Calculated properties

Compound, Symmetry, Case, Theory, Remark, Result
α-quartz GeO2, -, "pair made of a substitutional Al impurity at the Ge site and an O vacancy, most favourable atomic arrangement for each defect charge", r2SCAN, the supercell may bias an open shell's anisotropy; not checked against measurements, lowest principal value of the elastic dipole (positive if it expands the crystal) (charge 0) -2.9 eV; middle principal value of the elastic dipole (positive if it expands the crystal) (charge 0) -0.4 eV; highest principal value of the elastic dipole (positive if it expands the crystal) (charge 0) 4.4 eV
β-Ga2O3, C2/m, "Mg on Ga's site next to Zn on Ga's site, in its lowest form at each charge", DD-r2SCAN, the pair may not be bound; not checked against measurements, "lowest principal value of the elastic dipole (positive if it expands the crystal) (charge -2, Fermi level at the valence band top) 6.8 eV; middle principal value of the elastic dipole (positive if it expands the crystal) (charge -2, Fermi level at the valence band top) 7.7 eV; highest principal value of the elastic dipole (positive if it expands the crystal) (charge -2, Fermi level at the valence band top) 9.6 eV"
β-Si3N4, -, "substitutional Fe impurity at the Si site, most favourable atomic arrangement for each defect charge", r2SCAN, the spin is unsure; the supercell may bias an open shell's anisotropy; a doubtful electronic state; not checked against measurements, lowest principal value of the elastic dipole (positive if it expands the crystal) (charge 0) 4.2 eV; middle principal value of the elastic dipole (positive if it expands the crystal) (charge 0) 10.0 eV; highest principal value of the elastic dipole (positive if it expands the crystal) (charge 0) 10.2 eV
BN, "F-43m, no. 216", "Br at an interstitial site, in the lowest-lying minimum on its diffusion path", HSE06, a rival form or path lies close; not checked against measurements, "lowest principal value of the elastic dipole (positive if it expands the crystal) (charge -1, Fermi level at the valence band top) 50.9 eV; middle principal value of the elastic dipole (positive if it expands the crystal) (charge -1, Fermi level at the valence band top) 58.9 eV; highest principal value of the elastic dipole (positive if it expands the crystal) (charge -1, Fermi level at the valence band top) 101.6 eV"
CuAu-I ordered GaInAs2, "P-4m2, no. 115", "substitutional Cr impurity at the Ga site, ordered alloy, ground-state structure in each charge state", r2SCAN, not checked against measurements, lowest principal value of the elastic dipole (positive if it expands the crystal) (charge 0) -2.5 eV; middle principal value of the elastic dipole (positive if it expands the crystal) (charge 0) -2.1 eV; highest principal value of the elastic dipole (positive if it expands the crystal) (charge 0) 4.0 eV
fluorite CaF2, -, "S at an interstitial site, in the lowest-lying minimum on its diffusion path", DD-r2SCAN, a rival form or path lies close; not checked against measurements, "lowest principal value of the elastic dipole (positive if it expands the crystal) (charge +2, Fermi level at the valence band top) 16.2 eV; middle principal value of the elastic dipole (positive if it expands the crystal) (charge +2, Fermi level at the valence band top) 16.3 eV; highest principal value of the elastic dipole (positive if it expands the crystal) (charge +2, Fermi level at the valence band top) 17.5 eV"
cubic diamond (C), -, "pair made of substitutional B and substitutional Be, most favourable atomic arrangement for each defect charge", r2SCAN, -, lowest principal value of the elastic dipole (positive if it expands the crystal) (charge 0) 7.3 eV; middle principal value of the elastic dipole (positive if it expands the crystal) (charge 0) 18.2 eV; highest principal value of the elastic dipole (positive if it expands the crystal) (charge 0) 25.7 eV
GaN, -, "pair made of a substitutional Be impurity at the Ga site and a Ga vacancy, most favourable atomic arrangement for each defect charge", r2SCAN, the pair may not be bound; not checked against measurements, "lowest principal value of the elastic dipole (positive if it expands the crystal) (charge -3, Fermi level at the valence band top) -7.2 eV; middle principal value of the elastic dipole (positive if it expands the crystal) (charge -3, Fermi level at the valence band top) -5.2 eV; highest principal value of the elastic dipole (positive if it expands the crystal) (charge -3, Fermi level at the valence band top) 1.3 eV"